DFT results

a-Ga-Zn-O (cation ratio Ga:Zn = 1:2), O atom (bonded to 1 Ga and 2 Zn; 2.77 Å from the defect) at interstitial H (charge +1; as a hydroxyl; nearest metals Zn at 2.4 Å, Zn at 2.4 Å, Zn at 2.4 Å, Ga at 2.6 Å and Zn at 2.8 Å) by LAK on r2SCAN geometries (remark: such values missed their lab check; a learned potential made the glass; includes a lasting rearrangement of the glass) -> ¹⁷O NMR quadrupolar coupling parameter C_Q 4.92 MHz
a-In–Ga–Zn–O with cation ratio In:Ga:Zn = 1:3:6, O atom (bonded to 4 Zn at 1.92 to 2.10 Å), quenched, defect-free, sample ID 5 by r2SCAN with semicore states (remark: such values missed their lab check; a learned potential made the glass) -> ¹⁷O NMR quadrupolar coupling parameter C_Q -1.63 MHz
amorphous In-Ga oxide (In:Ga = 1:1), O atom (bonded to 1 In and 2 Ga at 1.84 to 2.18 Å), defect-free, quenched sample 5 by LAK on r2SCAN geometries (remark: such values missed their lab check; a learned potential made the glass) -> ¹⁷O NMR quadrupolar coupling parameter C_Q 4.77 MHz
amorphous In-Ga oxide (In:Ga = 1:5), O atom (bonded to 3 Ga; to 1 In and 3 Ga without the defect; 3.42 Å from the defect) at an O vacancy with two H 4.2 and 7.2 Å away (charge +2; as one H on metal and a hydroxyl; the missing O was bonded to 3 Ga; the metals nearest to the vacant site are Ga at 1.9 Å, Ga at 2.2 Å, Ga at 2.3 Å, Ga at 3.0 Å and Ga at 3.0 Å) by LAK on r2SCAN geometries (remark: such values missed their lab check; a learned potential made the glass) -> ¹⁷O NMR quadrupolar coupling parameter C_Q 4.53 MHz
a-In–Ga–Zn–O with cation ratio In:Ga:Zn = 3:1:1, O atom (bonded to 2 In and 1 Ga; 3.80 Å from the defect) at an O vacancy with one H 3.9 Å away (charge -1; as H on metal; the missing O was bonded to 2 In and 1 Zn; the metals nearest to the vacant site are Ga at 1.1 Å, Zn at 1.8 Å, Zn at 2.0 Å, In at 3.3 Å and Zn at 3.4 Å) by LAK on r2SCAN geometries (remark: such values missed their lab check; a learned potential made the glass; it may ionize in a larger cell; metals trap two of the electrons, and in HSE06 such forms are almost never as stable as charge +1) -> ¹⁷O NMR quadrupolar coupling parameter C_Q 2.73 MHz
a-In-Zn-O (cation ratio In:Zn = 1:2), O atom (bonded to 4 Zn at 1.95 to 2.10 Å), quenched, defect-free, sample ID 6 by r2SCAN with semicore states (remark: such values missed their lab check; a learned potential made the glass) -> ¹⁷O NMR quadrupolar coupling parameter C_Q 1.97 MHz
a-Ga-Zn-O (cation ratio Ga:Zn = 1:1), O atom (bonded to 3 Ga; 3.46 Å from the defect) at an O vacancy holding two H (charge +2; as one H on metal and a hydroxyl; the missing O was bonded to 2 Ga and 1 Zn; nearest metals Ga at 1.5 Å, Zn at 2.4 Å, Ga at 2.5 Å, Zn at 3.1 Å and Zn at 3.3 Å) by r2SCAN (remark: such values missed their lab check; a learned potential made the glass) -> ¹⁷O NMR quadrupolar coupling parameter C_Q 6.06 MHz, EFG tensor asymmetry 0.66
a-In-Zn-O (cation ratio In:Zn = 2:1), O atom (bonded to 2 In and 2 Zn; 3.17 Å from the defect) at interstitial H (charge -1; as a hydroxyl; nearest metals Zn at 2.4 Å, Zn at 2.5 Å, In at 2.7 Å, In at 2.8 Å and In at 3.0 Å) by HSE06 on r2SCAN geometries (remark: such values missed their lab check; a learned potential made the glass; metals trap two of the electrons, and in HSE06 such forms are almost never as stable as charge +1; includes a lasting rearrangement of the glass) -> ¹⁷O NMR quadrupolar coupling parameter C_Q 2.35 MHz
a-Ga-Zn-O (cation ratio Ga:Zn = 2:1), O atom (bonded to 3 Ga at 1.84 to 1.90 Å), quenched, defect-free, sample ID 8 by r2SCAN with semicore states (remark: such values missed their lab check; a learned potential made the glass) -> ¹⁷O NMR quadrupolar coupling parameter C_Q 4.36 MHz
amorphous In-Ga-Zn oxide (In:Ga:Zn = 3:2:1), O atom (bonded to 3 In and 1 Ga at 1.91 to 2.30 Å), defect-free, quenched sample 8 by r2SCAN with semicore states (remark: such values missed their lab check; a learned potential made the glass) -> ¹⁷O NMR quadrupolar coupling parameter C_Q -1.62 MHz
a-In–Ga–Zn–O with cation ratio In:Ga:Zn = 1:4:1, O atom (bonded to 3 Ga and 1 Zn; 2.39 Å from the defect) at an O vacancy holding two H (charge +2; as one H on metal and a hydroxyl; the missing O was bonded to 1 In, 1 Ga and 2 Zn; nearest metals Zn at 1.9 Å, Zn at 2.0 Å, Ga at 2.2 Å, In at 2.4 Å and Ga at 3.5 Å) by r2SCAN (remark: such values missed their lab check; a learned potential made the glass; the structure isn't a minimum in HSE06) -> ¹⁷O NMR quadrupolar coupling parameter C_Q -1.38 MHz, EFG tensor asymmetry 0.84
a-In-Ga-O (cation ratio In:Ga = 1:2), O atom (bonded to 1 In and 2 Ga; 2.62 Å from the defect) at an O vacancy (charge 0; the missing O was bonded to 3 Ga; nearest metals Ga at 1.6 Å, Ga at 2.0 Å, Ga at 2.1 Å, In at 3.3 Å and Ga at 3.4 Å) by LAK on r2SCAN geometries (remark: such values missed their lab check; a learned potential made the glass; includes a lasting rearrangement of the glass) -> ¹⁷O NMR quadrupolar coupling parameter C_Q 3.23 MHz
glassy InGaZnO4, O atom (bonded to 1 In, 2 Ga and 1 Zn; 3.14 Å from the defect) at an O vacancy with one H 2.3 Å away (charge +1; as H on metal; the missing O was bonded to 1 In, 1 Ga and 2 Zn; the metals nearest to the vacant site are Ga at 2.0 Å, Zn at 2.2 Å, Zn at 2.4 Å, In at 3.0 Å and Ga at 3.1 Å) by HSE06 on r2SCAN geometries (remark: such values missed their lab check; a learned potential made the glass; the sign means little, as η is near 1) -> ¹⁷O NMR quadrupolar coupling parameter C_Q 2.03 MHz
amorphous In-Ga-Zn oxide (In:Ga:Zn = 2:1:3), O atom (bonded to 2 In and 1 Zn at 1.97 to 2.18 Å), defect-free, quenched sample 5 by r2SCAN with semicore states (remark: such values missed their lab check; a learned potential made the glass) -> ¹⁷O NMR quadrupolar coupling parameter C_Q 3.36 MHz
a-Ga-Zn-O (cation ratio Ga:Zn = 1:5), O atom (bonded to 4 Zn; 2.78 Å from the defect) at an O vacancy holding two H (charge 0; as two H on metals; the missing O was bonded to 4 Zn; nearest metals Zn at 1.6 Å, Zn at 2.1 Å, Zn at 2.1 Å, Zn at 2.7 Å and Zn at 3.5 Å) by r2SCAN (remark: such values missed their lab check; a learned potential made the glass; includes a lasting rearrangement of the glass) -> ¹⁷O NMR quadrupolar coupling parameter C_Q -1.12 MHz, EFG tensor asymmetry 0.49
amorphous Ga2O3, O atom (bonded to 3 Ga; 2.07 Å from the defect) at an O vacancy (charge +2; the missing O was bonded to 4 Ga; nearest metals Ga at 2.1 Å, Ga at 2.2 Å, Ga at 2.3 Å, Ga at 2.5 Å and Ga at 3.4 Å) by r2SCAN (remark: such values missed their lab check; a learned potential made the glass) -> ¹⁷O NMR quadrupolar coupling parameter C_Q 4.82 MHz, EFG tensor asymmetry 0.30
a-In-Zn-O (cation ratio In:Zn = 1:5), O atom (bonded to 2 In and 2 Zn; 3.80 Å from the defect) at an O vacancy holding one H (charge +1; as H on metal; the missing O was bonded to 4 Zn; nearest metals Zn at 1.9 Å, Zn at 2.0 Å, Zn at 2.1 Å, Zn at 3.1 Å and Zn at 3.1 Å) by HSE06 on r2SCAN geometries (remark: such values missed their lab check; a learned potential made the glass) -> ¹⁷O NMR quadrupolar coupling parameter C_Q -3.38 MHz
a-In–Ga–Zn–O with cation ratio In:Ga:Zn = 1:2:1, O atom (bonded to 3 In; 3.56 Å from the defect) at an O vacancy (charge +2; the missing O was bonded to 1 In, 1 Ga and 2 Zn; nearest metals Ga at 2.5 Å, In at 2.6 Å, Zn at 2.6 Å, Zn at 3.4 Å and Ga at 3.5 Å) by r2SCAN (remark: such values missed their lab check; a learned potential made the glass) -> ¹⁷O NMR quadrupolar coupling parameter C_Q 3.72 MHz, EFG tensor asymmetry 0.58
a-Ga-Zn-O (cation ratio Ga:Zn = 5:1), O atom (bonded to 2 Ga and 1 Zn; 2.50 Å from the defect) at an O vacancy (charge +2; the missing O was bonded to 3 Ga; nearest metals Ga at 2.3 Å, Ga at 2.3 Å, Ga at 2.9 Å, Ga at 3.0 Å and Zn at 3.3 Å) by LAK on r2SCAN geometries (remark: such values missed their lab check; a learned potential made the glass; includes a lasting rearrangement of the glass) -> ¹⁷O NMR quadrupolar coupling parameter C_Q 6.50 MHz
amorphous In-Zn oxide (In:Zn = 5:1), O atom (bonded to 2 In and 1 Zn; 2.50 Å from the defect) at interstitial H (charge -1; as H on metal; nearest metals In at 1.8 Å, In at 1.9 Å, Zn at 2.2 Å, Zn at 3.5 Å and In at 3.5 Å) by r2SCAN (remark: such values missed their lab check; a learned potential made the glass; usually not the lowest form at this charge) -> ¹⁷O NMR quadrupolar coupling parameter C_Q 2.98 MHz, EFG tensor asymmetry 0.80
a-In–Ga–Zn–O with cation ratio In:Ga:Zn = 2:3:1, O atom (bonded to 2 In, 1 Ga and 1 Zn at 1.88 to 2.31 Å), quenched, defect-free, sample ID 8 by r2SCAN with semicore states (remark: such values missed their lab check; a learned potential made the glass) -> ¹⁷O NMR quadrupolar coupling parameter C_Q 5.56 MHz
a-In–Ga–Zn–O with cation ratio In:Ga:Zn = 1:3:2, O atom (bonded to 2 In, 1 Ga and 1 Zn; 3.42 Å from the defect) at an O vacancy with one H 3.8 Å away (charge -1; as H on metal; the missing O was bonded to 3 Ga; the metals nearest to the vacant site are Ga at 1.4 Å, In at 2.1 Å, Zn at 2.4 Å, Ga at 3.3 Å and Ga at 3.4 Å) by LAK on r2SCAN geometries (remark: such values missed their lab check; a learned potential made the glass; metals trap two of the electrons, and in HSE06 such forms are almost never as stable as charge +1) -> ¹⁷O NMR quadrupolar coupling parameter C_Q -1.94 MHz
a-In-Zn-O (cation ratio In:Zn = 1:1), O atom (bonded to 1 In and 3 Zn; 2.46 Å from the defect) at an O vacancy holding two H (charge 0; as two H on metals; the missing O was bonded to 3 In and 1 Zn; nearest metals Zn at 1.9 Å, In at 2.1 Å, In at 2.2 Å, In at 2.8 Å and In at 3.0 Å) by r2SCAN (remark: such values missed their lab check; a learned potential made the glass) -> ¹⁷O NMR quadrupolar coupling parameter C_Q 2.21 MHz, EFG tensor asymmetry 0.85
a-In–Ga–Zn–O with cation ratio In:Ga:Zn = 2:1:2, O atom (bonded to 1 Ga and 2 Zn; to 1 In, 1 Ga and 1 Zn without the defect; 3.29 Å from the defect) at interstitial H (charge -1; as a hydroxyl; nearest metals Zn at 2.4 Å, In at 2.5 Å, Zn at 2.7 Å, In at 2.9 Å and In at 3.0 Å) by HSE06 on r2SCAN geometries (remark: such values missed their lab check; a learned potential made the glass; it may ionize in a larger cell; metals trap two of the electrons, and in HSE06 such forms are almost never as stable as charge +1) -> ¹⁷O NMR quadrupolar coupling parameter C_Q 5.25 MHz
a-In–Ga–Zn–O with cation ratio In:Ga:Zn = 2:1:1, O atom (bonded to 3 In and 1 Ga at 2.05 to 2.23 Å), quenched, defect-free, sample ID 8 by LAK on r2SCAN geometries (remark: such values missed their lab check; a learned potential made the glass) -> ¹⁷O NMR quadrupolar coupling parameter C_Q 2.88 MHz
a-In-Ga-O (cation ratio In:Ga = 3:1), O atom (bonded to 4 In; 3.14 Å from the defect) at an O vacancy (charge +2; the missing O was bonded to 3 In and 1 Ga; nearest metals Ga at 2.0 Å, In at 2.3 Å, In at 2.7 Å, In at 2.8 Å and In at 3.1 Å) by LAK on r2SCAN geometries (remark: such values missed their lab check; a learned potential made the glass) -> ¹⁷O NMR quadrupolar coupling parameter C_Q 1.99 MHz
a-In–Ga–Zn–O with cation ratio In:Ga:Zn = 5:1:3, O atom (bonded to 2 In and 2 Zn; to 1 In and 2 Zn without the defect; 2.61 Å from the defect) at an O vacancy with one H 3.7 Å away (charge +1; as H on metal; the missing O was bonded to 3 In and 1 Zn; the metals nearest to the vacant site are Zn at 1.6 Å, In at 2.1 Å, In at 2.6 Å, Zn at 3.0 Å and In at 3.0 Å) by LAK on r2SCAN geometries (remark: such values missed their lab check; a learned potential made the glass) -> ¹⁷O NMR quadrupolar coupling parameter C_Q -2.07 MHz
a-In-Zn-O (cation ratio In:Zn = 1:3), O atom (bonded to 1 In and 3 Zn; 3.80 Å from the defect) at an O vacancy (charge 0; the missing O was bonded to 2 In and 1 Zn; nearest metals Zn at 1.2 Å, In at 1.9 Å, In at 2.1 Å, Zn at 3.2 Å and Zn at 3.4 Å) by r2SCAN (remark: such values missed their lab check; a learned potential made the glass; the sign means little, as η is near 1) -> ¹⁷O NMR quadrupolar coupling parameter C_Q -1.45 MHz, EFG tensor asymmetry 0.93
a-In–Ga–Zn–O with cation ratio In:Ga:Zn = 4:1:1, O atom (bonded to 4 In; 2.80 Å from the defect) at an O vacancy holding two H (charge 0; as two H on metals; the missing O was bonded to 4 In; nearest metals In at 2.1 Å, In at 2.2 Å, In at 2.3 Å, In at 2.4 Å and Ga at 3.2 Å) by HSE06 on r2SCAN geometries (remark: such values missed their lab check; a learned potential made the glass; the sign means little, as η is near 1) -> ¹⁷O NMR quadrupolar coupling parameter C_Q -2.93 MHz
amorphous In-Ga-Zn oxide (In:Ga:Zn = 1:1:2), O atom (bonded to 3 In and 1 Zn; 3.08 Å from the defect) at an O vacancy (charge 0; the missing O was bonded to 1 In and 2 Zn; nearest metals Zn at 1.6 Å, Zn at 1.6 Å, In at 2.1 Å, Zn at 2.8 Å and In at 3.0 Å) by r2SCAN (remark: such values missed their lab check; a learned potential made the glass) -> ¹⁷O NMR quadrupolar coupling parameter C_Q 1.42 MHz, EFG tensor asymmetry 0.84
a-In-Ga-O (cation ratio In:Ga = 2:1), O atom (bonded to 3 In and 1 Ga at 1.98 to 2.53 Å), quenched, defect-free, sample ID 3 by r2SCAN with semicore states (remark: such values missed their lab check; a learned potential made the glass) -> ¹⁷O NMR quadrupolar coupling parameter C_Q 3.87 MHz